First-principles data

- a-InGaZnO4 at a low density of 5.24 g/cm³, In atom (with a share of the trapped electrons; neighbours O at 2.05, 2.10, 2.15 and 2.22 Å; nearest metal In at 2.81 Å; 5.82 Å from the defect) at an O vacancy holding one H (charge -1; as H on metal; the missing O was bonded to 2 Ga and 1 Zn; nearest metals Ga at 1.8 Å, Zn at 2.0 Å, Ga at 2.8 Å, Zn at 3.1 Å and Zn at 3.6 Å): HSE06 ΔSCF on r²SCAN geometries (remark: not checked against measurements; a learned potential made the glass; it may ionize in a larger cell; metals trap two of the electrons, and in HSE06 such forms are almost never as stable as charge +1; without the cell's charged background, about 0.2 eV higher per unit of positive charge) indium 3d core-level binding energy minus its mean value in the film without defects -0.80 eV